At the scalar-relativistic r²SCAN level, a free pair of neutral hydrogen and aluminum atoms (lowest-energy electronic solution found) shows a highest occupied orbital energy (0.6 Å apart) of -4.15 eV, a highest occupied orbital energy (0.7 Å apart) of -4.27 eV, a highest occupied orbital energy (0.8 Å apart) of -4.37 eV, a highest occupied orbital energy (0.9 Å apart) of -4.45 eV, a highest occupied orbital energy (1 Å apart) of -4.54 eV and a highest occupied orbital energy (1.1 Å apart) of -4.62 eV.
According to scalar-relativistic r²SCAN, a free pair of neutral boron and iodine atoms (lowest-energy electronic solution found) has a highest occupied orbital energy (1.8 Å apart) of -5.27 eV and a highest occupied orbital energy (2 Å apart) of -5.93 eV.
At the scalar-relativistic r²SCAN level, an isolated pair of neutral Sn and Ba atoms (lowest electronic state found) shows a highest occupied orbital energy (1.4 Å apart) of -3.82 eV, a highest occupied orbital energy (1.5 Å apart) of -3.76 eV, a highest occupied orbital energy (1.6 Å apart) of -3.70 eV, a highest occupied orbital energy (1.8 Å apart) of -3.54 eV, a highest occupied orbital energy (2 Å apart) of -3.35 eV and a highest occupied orbital energy (2.2 Å apart) of -3.15 eV.
According to scalar-relativistic r²SCAN, a free pair of neutral magnesium and bromine atoms (lowest-energy electronic solution found) has a highest occupied orbital energy (2 Å apart) of -4.64 eV and a highest occupied orbital energy (2.2 Å apart) of -4.90 eV.
According to scalar-relativistic r²SCAN, a free pair of neutral manganese and ruthenium atoms (lowest-energy electronic solution found) has a highest occupied orbital energy (0.6 Å apart) of -3.87 eV, a highest occupied orbital energy (0.7 Å apart) of -4.10 eV, a highest occupied orbital energy (0.8 Å apart) of -4.19 eV, a highest occupied orbital energy (0.9 Å apart) of -3.26 eV, a highest occupied orbital energy (1 Å apart) of -3.48 eV and a highest occupied orbital energy (1.1 Å apart) of -3.45 eV.
At the scalar-relativistic r²SCAN level, an isolated pair of neutral Mn and In atoms (lowest electronic state found) shows a highest occupied orbital energy (2.2 Å apart) of -3.80 eV, a highest occupied orbital energy (2.4 Å apart) of -3.91 eV and a highest occupied orbital energy (2.6 Å apart) of -3.67 eV.
At the scalar-relativistic r²SCAN level, a free pair of neutral arsenic and platinum atoms (lowest-energy electronic solution found) shows a highest occupied orbital energy (0.8 Å apart) of -4.87 eV, a highest occupied orbital energy (0.9 Å apart) of -4.99 eV, a highest occupied orbital energy (1 Å apart) of -4.97 eV, a highest occupied orbital energy (1.1 Å apart) of -5.05 eV, a highest occupied orbital energy (1.2 Å apart) of -4.54 eV and a highest occupied orbital energy (1.3 Å apart) of -4.40 eV.
At the scalar-relativistic r²SCAN level, a free pair of neutral lithium and nickel atoms (lowest-energy electronic solution found) shows a highest occupied orbital energy (0.3 Å apart) of -3.29 eV, a highest occupied orbital energy (0.35 Å apart) of -3.31 eV, a highest occupied orbital energy (0.4 Å apart) of -3.34 eV, a highest occupied orbital energy (0.45 Å apart) of -3.38 eV, a highest occupied orbital energy (0.5 Å apart) of -3.42 eV and a highest occupied orbital energy (0.6 Å apart) of -3.48 eV.
At the scalar-relativistic r²SCAN level, a free pair of neutral gallium and silver atoms (lowest-energy electronic solution found) shows a highest occupied orbital energy (2.2 Å apart) of -4.49 eV.
At the scalar-relativistic r²SCAN level, a free pair of neutral phosphorus and rubidium atoms (lowest-energy electronic solution found) shows a highest occupied orbital energy (0.5 Å apart) of -3.57 eV, a highest occupied orbital energy (0.6 Å apart) of -4.36 eV, a highest occupied orbital energy (0.7 Å apart) of -4.30 eV, a highest occupied orbital energy (0.8 Å apart) of -3.98 eV, a highest occupied orbital energy (0.9 Å apart) of -3.77 eV and a highest occupied orbital energy (1 Å apart) of -3.77 eV.
According to scalar-relativistic r²SCAN, a free pair of neutral oxygen and iodine atoms (lowest-energy electronic solution found) has a highest occupied orbital energy (1.1 Å apart) of -4.49 eV, a highest occupied orbital energy (1.2 Å apart) of -4.61 eV, a highest occupied orbital energy (1.3 Å apart) of -4.80 eV, a highest occupied orbital energy (1.4 Å apart) of -5.02 eV, a highest occupied orbital energy (1.5 Å apart) of -5.25 eV and a highest occupied orbital energy (1.6 Å apart) of -5.48 eV.
At the scalar-relativistic r²SCAN level, a free pair of neutral krypton and technetium atoms (lowest-energy electronic solution found) shows a highest occupied orbital energy (1.3 Å apart) of -4.98 eV, a highest occupied orbital energy (1.4 Å apart) of -4.77 eV, a highest occupied orbital energy (1.5 Å apart) of -4.23 eV, a highest occupied orbital energy (1.6 Å apart) of -3.84 eV, a highest occupied orbital energy (1.8 Å apart) of -3.33 eV and a highest occupied orbital energy (2 Å apart) of -3.02 eV.